Simulation summary

With HSE06 hybrid DFT, we obtain for a neutral missing phosphorus atom (v_P) (site 1 of 4) in GaIn2P2As (space group Cm, no. 8) (36-atom simulation cell) a computed E_gap (HOMO-LUMO) of 0.000 eV.

Calculations on a neutral interstitial copper atom (Cu_i) in ordered HfSe1.5Te0.5 (space group Cm, no. 8) (36-atom simulation cell) with TM yield a computed E_gap (HOMO-LUMO) of 0.000 eV.

Calculations on a neutral interstitial lithium atom (Li_i) in VAlO4 (space group P2/c, no. 13) (24-atom simulation cell) with r2SCAN meta-GGA yield a computed E_gap (HOMO-LUMO) of 0.205 eV.

With DFT (PBEsol), we obtain for a neutral missing arsenic atom (v_As) (site 5 of 7) in Al3GaIn3As7 (space group Imm2, no. 44) (28-atom simulation cell) a computed E_gap (HOMO-LUMO) of 0.000 eV.

Calculations on a vanadium dopant on a zirconium site in ZrNa2TeO6 (space group R-3, no. 148) (1-in-4 replacement) with HSE06 hybrid DFT yield a computed E_gap (HOMO-LUMO) of 2.787 eV, a cell spin magnetic moment of 1 μB and a max. atomic spin moment m_s of 0.986 μB.

Calculations on a neutral Cu-on-Sr antisite in Sr2CuB2O6 (space group P21/c) (44-atom cell) with DSH yield a computed E_gap (HOMO-LUMO) of 6.169 eV, a cell spin magnetic moment of 5 μB and a max. atomic spin moment m_s of 0.894 μB.

Calculations on a nickel dopant on an iron site (Ni_Fe) in monoclinic FeAsO4 (1-in-8 replacement) with AM05 (remark: not the ground state) yield a computed E_gap (HOMO-LUMO) of 0.126 eV.

With HSE06+D3(BJ), we obtain for a bismuth dopant on a selenium site (Bi_Se) (site 1 of 3) in ordered Hf0.5Ti0.5S1.25Se0.75 (space group Pm, no. 6) (1-in-6 replacement) a computed E_gap (HOMO-LUMO) of 0.000 eV.

With HSE06 hybrid DFT, we obtain for Ge substituting for Al (site 2 of 5) in In3Al5PAs7 (space group Cm) (1 in 15) a computed E_gap (HOMO-LUMO) of 0.000 eV.

With r2SCAN meta-GGA, we obtain for a neutral zinc antisite on the bismuth site (Zn_Bi) in Bi2ZnO6 (space group P-31m, no. 162) (27-atom simulation cell) a computed E_gap (HOMO-LUMO) of 0.000 eV.

With HSE06 hybrid DFT, we obtain for a vanadium dopant on a silicon site in ZrSiO4 (space group I41/amd, no. 141) (1-in-8 replacement) a computed E_gap (HOMO-LUMO) of 2.697 eV, a cell spin magnetic moment of 1 μB and a max. atomic spin moment m_s of 0.759 μB.

Calculations on ordered InP0.2As0.2Sb0.6 (space group Imm2, no. 44) with HSE06 hybrid DFT yield a computed E_gap (HOMO-LUMO) of 0.194 eV.